{"formula": "CeYN2", "sg": "R-3m", "xc": "r2SCAN", "B_0 [GPa]": 145}